DFT-r2SCAN predicts that tetragonal CoFe4Si (P4/mmm) has a plasma frequency of 3.48 eV, an RMS Fermi velocity of 3.22 ×10⁵ m/s, a bulk resistivity × electron mean free path of 15.7 ×10⁻¹⁶ Ω m², a plasma frequency along the direction where it is lowest of 1.06 eV, a maximum plasma energy ħω_p of 4.19 eV and a resistivity scaling figure of merit ρλ for the best axis of 11.0 ×10⁻¹⁶ Ω m². DFT-r2SCAN predicts that tetragonal Ir4MnCa2P3 (P-4m2) has a plasma frequency of 2.17 eV, an RMS Fermi velocity of 2.91 ×10⁵ m/s, a bulk resistivity × electron mean free path of 33.6 ×10⁻¹⁶ Ω m², a plasma frequency along the direction where it is lowest of 1.81 eV, a maximum plasma energy ħω_p of 2.33 eV and a resistivity scaling figure of merit ρλ for the best axis of 29.6 ×10⁻¹⁶ Ω m². DFT-r2SCAN gives cubic PdV6Si (Pm-3) a plasma frequency of 3.12 eV, an RMS Fermi velocity of 2.03 ×10⁵ m/s, a bulk resistivity × electron mean free path of 11.2 ×10⁻¹⁶ Ω m² and a spin polarisation of the current of -12 %. DFT-r2SCAN predicts that rhombohedral SnAuAg (R-3m) has a plasma frequency of 5.63 eV, an RMS Fermi velocity of 9.66 ×10⁵ m/s, a bulk resistivity × electron mean free path of 15.4 ×10⁻¹⁶ Ω m², a plasma frequency along the direction where it is lowest of 4.58 eV, a maximum plasma energy ħω_p of 6.10 eV and a resistivity scaling figure of merit ρλ for the best axis of 13.2 ×10⁻¹⁶ Ω m². DFT-r2SCAN predicts that orthorhombic Zn6Cu6La (Immm) has a plasma frequency of 4.28 eV, an RMS Fermi velocity of 4.88 ×10⁵ m/s, a bulk resistivity × electron mean free path of 14.2 ×10⁻¹⁶ Ω m², a plasma frequency along the direction where it is lowest of 4.02 eV, a maximum plasma energy ħω_p of 4.67 eV and a resistivity scaling figure of merit ρλ for the best axis of 12.5 ×10⁻¹⁶ Ω m². DFT-r2SCAN predicts that tetragonal Al4PtIr3La2 (P-4m2) has a plasma frequency of 3.87 eV, an RMS Fermi velocity of 4.53 ×10⁵ m/s, a bulk resistivity × electron mean free path of 15.6 ×10⁻¹⁶ Ω m², a plasma frequency along the direction where it is lowest of 3.33 eV, a maximum plasma energy ħω_p of 4.11 eV and a resistivity scaling figure of merit ρλ for the best axis of 13.7 ×10⁻¹⁶ Ω m². DFT-r2SCAN predicts that monoclinic Sc6SiTe3S2 (C2/m) has a plasma frequency of 3.28 eV, an RMS Fermi velocity of 4.36 ×10⁵ m/s, a bulk resistivity × electron mean free path of 20.6 ×10⁻¹⁶ Ω m², a plasma frequency along the direction where it is lowest of 1.93 eV, a maximum plasma energy ħω_p of 3.80 eV and a resistivity scaling figure of merit ρλ for the best axis of 15.4 ×10⁻¹⁶ Ω m². DFT-r2SCAN predicts that orthorhombic Mo6Nb5Zr (Immm) has a plasma frequency of 7.41 eV, an RMS Fermi velocity of 7.35 ×10⁵ m/s, a bulk resistivity × electron mean free path of 6.94 ×10⁻¹⁶ Ω m², a plasma frequency along the direction where it is lowest of 6.76 eV, a maximum plasma energy ħω_p of 7.98 eV and a resistivity scaling figure of merit ρλ for the best axis of 6.05 ×10⁻¹⁶ Ω m². r²SCAN+rVV10 predicts that orthorhombic TiCuKTeSe2 (Cmcm) has a plasma frequency of 1.05 eV, an RMS Fermi velocity of 3.27 ×10⁵ m/s, a bulk resistivity × electron mean free path of 156 ×10⁻¹⁶ Ω m², a plasma frequency along the direction where it is lowest of 0.07 eV, a maximum plasma energy ħω_p of 1.45 eV and a resistivity scaling figure of merit ρλ for the best axis of 91.4 ×10⁻¹⁶ Ω m². r²SCAN+rVV10 gives monoclinic Ba6AsS2I3 (C2/m) a plasma frequency of 2.86 eV, an RMS Fermi velocity of 5.49 ×10⁵ m/s, a bulk resistivity × electron mean free path of 34.2 ×10⁻¹⁶ Ω m², a plasma frequency along the direction where it is lowest of 2.54 eV, a maximum plasma energy ħω_p of 3.05 eV and a resistivity scaling figure of merit ρλ for the best axis of 31.3 ×10⁻¹⁶ Ω m². DFT-r2SCAN gives orthorhombic Sn2Sc5Ge2 (Cmce) a plasma frequency of 2.44 eV, an RMS Fermi velocity of 3.77 ×10⁵ m/s, a bulk resistivity × electron mean free path of 32.3 ×10⁻¹⁶ Ω m², a plasma frequency along the direction where it is lowest of 1.74 eV, a maximum plasma energy ħω_p of 3.05 eV and a resistivity scaling figure of merit ρλ for the best axis of 21.7 ×10⁻¹⁶ Ω m². DFT-r2SCAN gives tetragonal Mo8Ti (I4/mmm) a plasma frequency of 6.21 eV, an RMS Fermi velocity of 6.77 ×10⁵ m/s, a bulk resistivity × electron mean free path of 9.33 ×10⁻¹⁶ Ω m², a plasma frequency along the direction where it is lowest of 5.82 eV, a maximum plasma energy ħω_p of 6.91 eV and a resistivity scaling figure of merit ρλ for the best axis of 7.62 ×10⁻¹⁶ Ω m². DFT-r2SCAN gives tetragonal AgMnBaP (P4/nmm) a plasma frequency of 1.38 eV, an RMS Fermi velocity of 2.48 ×10⁵ m/s, a bulk resistivity × electron mean free path of 76.3 ×10⁻¹⁶ Ω m², a plasma frequency along the direction where it is lowest of 1.09 eV, a maximum plasma energy ħω_p of 1.50 eV and a resistivity scaling figure of merit ρλ for the best axis of 69.4 ×10⁻¹⁶ Ω m². r²SCAN+rVV10 predicts that monoclinic La6Sb2As3Se (C2/m) has a plasma frequency of 2.68 eV, an RMS Fermi velocity of 6.19 ×10⁵ m/s, a bulk resistivity × electron mean free path of 43.1 ×10⁻¹⁶ Ω m², a plasma frequency along the direction where it is lowest of 2.51 eV, a maximum plasma energy ħω_p of 2.80 eV and a resistivity scaling figure of merit ρλ for the best axis of 38.9 ×10⁻¹⁶ Ω m². DFT-r2SCAN gives Sc5Hf (Amm2) a plasma frequency of 2.78 eV, an RMS Fermi velocity of 2.59 ×10⁵ m/s, a bulk resistivity × electron mean free path of 17.5 ×10⁻¹⁶ Ω m², a plasma frequency along the direction where it is lowest of 2.08 eV, a maximum plasma energy ħω_p of 3.41 eV and a resistivity scaling figure of merit ρλ for the best axis of 11.7 ×10⁻¹⁶ Ω m². DFT-r2SCAN predicts that tetragonal Rh5Cr2Mo (I4/mmm) has a plasma frequency of 5.71 eV, an RMS Fermi velocity of 4.37 ×10⁵ m/s, a bulk resistivity × electron mean free path of 7.08 ×10⁻¹⁶ Ω m², a plasma frequency along the direction where it is lowest of 5.63 eV, a maximum plasma energy ħω_p of 5.87 eV and a resistivity scaling figure of merit ρλ for the best axis of 7.07 ×10⁻¹⁶ Ω m². DFT-r2SCAN gives RaNb2F11 (Ibam) a plasma frequency of 0.37 eV, an RMS Fermi velocity of 1.18 ×10⁵ m/s, a bulk resistivity × electron mean free path of 437 ×10⁻¹⁶ Ω m², a plasma frequency along the direction where it is lowest of 0.05 eV, a maximum plasma energy ħω_p of 0.59 eV and a resistivity scaling figure of merit ρλ for the best axis of 186 ×10⁻¹⁶ Ω m². r²SCAN+rVV10 predicts that orthorhombic Bi3Y4Se (Cmmm) has a plasma frequency of 3.46 eV, an RMS Fermi velocity of 7.24 ×10⁵ m/s, a bulk resistivity × electron mean free path of 29.8 ×10⁻¹⁶ Ω m², a plasma frequency along the direction where it is lowest of 3.40 eV, a maximum plasma energy ħω_p of 3.53 eV and a resistivity scaling figure of merit ρλ for the best axis of 28.8 ×10⁻¹⁶ Ω m². DFT-r2SCAN predicts that orthorhombic GaPdHo (Pnma) has a plasma frequency of 4.00 eV, an RMS Fermi velocity of 4.81 ×10⁵ m/s, a bulk resistivity × electron mean free path of 15.4 ×10⁻¹⁶ Ω m², a plasma frequency along the direction where it is lowest of 3.22 eV, a maximum plasma energy ħω_p of 4.37 eV and a resistivity scaling figure of merit ρλ for the best axis of 12.8 ×10⁻¹⁶ Ω m². DFT-r2SCAN gives Ba3Y2ReO9 (P-3m1) a plasma frequency of 0.41 eV, an RMS Fermi velocity of 0.93 ×10⁵ m/s, a bulk resistivity × electron mean free path of 297 ×10⁻¹⁶ Ω m², a plasma frequency along the direction where it is lowest of 0.27 eV, a maximum plasma energy ħω_p of 0.46 eV and a resistivity scaling figure of merit ρλ for the best axis of 242 ×10⁻¹⁶ Ω m². r²SCAN+U predicts that tetragonal TiZrAm2O6 (I4/m) has a plasma frequency of 0.25 eV, an RMS Fermi velocity of 0.92 ×10⁵ m/s, a bulk resistivity × electron mean free path of 902 ×10⁻¹⁶ Ω m², a plasma frequency along the direction where it is lowest of 0.22 eV, a maximum plasma energy ħω_p of 0.26 eV and a resistivity scaling figure of merit ρλ for the best axis of 836 ×10⁻¹⁶ Ω m². DFT-r2SCAN predicts that monoclinic Ag2Y5 (C2/c) has a plasma frequency of 1.40 eV, an RMS Fermi velocity of 1.74 ×10⁵ m/s, a bulk resistivity × electron mean free path of 46.7 ×10⁻¹⁶ Ω m², a plasma frequency along the direction where it is lowest of 1.18 eV, a maximum plasma energy ħω_p of 1.74 eV and a resistivity scaling figure of merit ρλ for the best axis of 31.7 ×10⁻¹⁶ Ω m². DFT-r2SCAN gives Ca3ScSe4 (Cmmm) a plasma frequency of 2.90 eV, an RMS Fermi velocity of 5.08 ×10⁵ m/s, a bulk resistivity × electron mean free path of 30.1 ×10⁻¹⁶ Ω m², a plasma frequency along the direction where it is lowest of 2.67 eV, a maximum plasma energy ħω_p of 3.22 eV and a resistivity scaling figure of merit ρλ for the best axis of 24.4 ×10⁻¹⁶ Ω m². DFT-r2SCAN gives tetragonal ZnZr5Sb9 (P4/n) a plasma frequency of 2.21 eV, an RMS Fermi velocity of 3.77 ×10⁵ m/s, a bulk resistivity × electron mean free path of 43.2 ×10⁻¹⁶ Ω m², a plasma frequency along the direction where it is lowest of 1.23 eV, a maximum plasma energy ħω_p of 2.56 eV and a resistivity scaling figure of merit ρλ for the best axis of 33.0 ×10⁻¹⁶ Ω m². DFT-r2SCAN gives orthorhombic Sn4Rh5Ba2 (Fmmm) a plasma frequency of 2.96 eV, an RMS Fermi velocity of 3.90 ×10⁵ m/s, a bulk resistivity × electron mean free path of 24.2 ×10⁻¹⁶ Ω m², a plasma frequency along the direction where it is lowest of 1.71 eV, a maximum plasma energy ħω_p of 4.37 eV and a resistivity scaling figure of merit ρλ for the best axis of 12.0 ×10⁻¹⁶ Ω m². DFT-r2SCAN predicts that orthorhombic AlMg2 (Cmcm) has a plasma frequency of 7.71 eV, an RMS Fermi velocity of 10.4 ×10⁵ m/s, a bulk resistivity × electron mean free path of 9.14 ×10⁻¹⁶ Ω m², a plasma frequency along the direction where it is lowest of 7.33 eV, a maximum plasma energy ħω_p of 8.05 eV and a resistivity scaling figure of merit ρλ for the best axis of 8.42 ×10⁻¹⁶ Ω m². DFT-r2SCAN predicts that tetragonal Au4Am (I4/mmm) has a plasma frequency of 3.90 eV, an RMS Fermi velocity of 5.10 ×10⁵ m/s, a bulk resistivity × electron mean free path of 17.5 ×10⁻¹⁶ Ω m², a plasma frequency along the direction where it is lowest of 3.63 eV, a maximum plasma energy ħω_p of 4.03 eV and a resistivity scaling figure of merit ρλ for the best axis of 16.4 ×10⁻¹⁶ Ω m². DFT-r2SCAN gives orthorhombic Ti6CoN4 (Cmcm) a plasma frequency of 3.13 eV, an RMS Fermi velocity of 2.93 ×10⁵ m/s, a bulk resistivity × electron mean free path of 16.0 ×10⁻¹⁶ Ω m², a plasma frequency along the direction where it is lowest of 2.43 eV, a maximum plasma energy ħω_p of 3.68 eV and a resistivity scaling figure of merit ρλ for the best axis of 11.8 ×10⁻¹⁶ Ω m². DFT-r2SCAN predicts that tetragonal In2HfSc9 (P4/mmm) has a plasma frequency of 1.65 eV, an RMS Fermi velocity of 1.83 ×10⁵ m/s, a bulk resistivity × electron mean free path of 36.7 ×10⁻¹⁶ Ω m², a plasma frequency along the direction where it is lowest of 1.46 eV, a maximum plasma energy ħω_p of 1.73 eV and a resistivity scaling figure of merit ρλ for the best axis of 31.9 ×10⁻¹⁶ Ω m². DFT-r2SCAN predicts that hexagonal AlTa4C2P (P-6m2) has a plasma frequency of 4.80 eV, an RMS Fermi velocity of 5.92 ×10⁵ m/s, a bulk resistivity × electron mean free path of 13.6 ×10⁻¹⁶ Ω m², a plasma frequency along the direction where it is lowest of 3.17 eV, a maximum plasma energy ħω_p of 5.44 eV and a resistivity scaling figure of merit ρλ for the best axis of 10.9 ×10⁻¹⁶ Ω m². DFT-r2SCAN gives tetragonal ZnRuFeNb (I-4m2) a plasma frequency of 2.58 eV, an RMS Fermi velocity of 2.31 ×10⁵ m/s, a bulk resistivity × electron mean free path of 19.3 ×10⁻¹⁶ Ω m², a plasma frequency along the direction where it is lowest of 2.52 eV, a maximum plasma energy ħω_p of 2.70 eV and a resistivity scaling figure of merit ρλ for the best axis of 17.7 ×10⁻¹⁶ Ω m². DFT-r2SCAN gives Ir2In3 (P-3m1) a plasma frequency of 5.38 eV, an RMS Fermi velocity of 5.87 ×10⁵ m/s, a bulk resistivity × electron mean free path of 10.8 ×10⁻¹⁶ Ω m², a plasma frequency along the direction where it is lowest of 4.14 eV, a maximum plasma energy ħω_p of 5.90 eV and a resistivity scaling figure of merit ρλ for the best axis of 9.10 ×10⁻¹⁶ Ω m².